We ran PBEsol+DMFT at 600 K with a fixed double counting, paramagnetic on C3 Ti1 Zr2 (space group P-3m1, No. 164) and found that its E_g (DMFT, paramagnetic) is 0.0 eV, its mass renormalisation factor within DMFT is 1.02, its DMFT electronic specific heat coefficient per formula unit is 2.2 mJ/(mol K²), its instantaneous local moment from dynamical mean-field theory is 1.473 μB and its DMFT local moment m_loc on long timescales is 0.03 μB.

When Li6 O7 Sn2 (space group P-1, No. 2) is calculated with r²SCAN, the ρ is 4.23 g/cm3, the formation energy with respect to competing phases is 11 meV per atom and the E_coh is 4.41 eV/atom.

We ran the RPA on formation and cohesion (on r2SCAN's orbitals) on In1 Pt8 (space group I4/mmm, No. 139) (remark: from fcc In) and found that its formation energy in the random phase approximation is -0.22 eV/atom.

We ran r²SCAN on Cu2 S1 Se3 Si1 Zn1 (space group P1, No. 1) and found that its magnetic moment per atom is 0.00 μB/atom.

We ran r2SCAN+rVV10 on As3 Sb1 Te6 (space group Cm, No. 8) and found that its ΔH_f is -0.03 eV/atom.

We ran r²SCAN on a (001) slab of Ni15 Sn4 Zr1 (space group P4/mmm, No. 123) (no spin) and found that its E_surf is 1.97 J m-2.

When C2 Cr2 V1 (space group Cmc2₁, No. 36) is calculated with PBEsol, the shear modulus is 162 GPa and the Young's modulus of elasticity is 417 GPa.

When B1 Ni3 Y1 Zn1 (space group P6/mmm, No. 191) is calculated with r²SCAN, the ΔH_f is -0.53 eV/atom.

We ran r²SCAN on Ga9 Pd2 Y3 (space group Immm, No. 71) and found that its ΔH_f is -0.71 eV/atom.

When Nb2 S1 (space group C2/m, No. 12) is calculated with the RPA on formation and cohesion (on r2SCAN's orbitals), the RPA cohesive energy is 6.31 eV/atom and the formation energy in the random phase approximation is -0.76 eV/atom.

When Ga2 Mg1 Te4 (space group I-4, No. 82) is calculated with r2SCAN+rVV10, the ΔH_f is -0.57 eV/atom.

When Ga1 Mn3 N1 (space group Pm-3m, No. 221) is calculated with r²SCAN, the ρ is 6.52 g/cm3, the E_coh is 3.87 eV/atom and the D(E_F) is 0.532 per eV per atom.